Calculated properties

At the PBEsol level, BiNbLi2O6 (space group R3, no. 146) (-2.4% uniaxial strain along [1-100], other dimensions held) shows an energy relative to the unstrained cell of 4.071 meV/atom and a uniaxial stress, positive in tension of -4.139 GPa.
According to SevenNet-l3i5+D3(BJ) (machine-learned potential), AlInCu2O4 (space group P-3m1, no. 164) has an elastic constant C44 of 25.17 GPa, a Poisson's ratio (Hill average) of 0.355, a longitudinal speed of sound in a polycrystal of 6.088 km/s, a transverse speed of sound in a polycrystal of 2.888 km/s and an elastic Debye temperature of 424.2 K.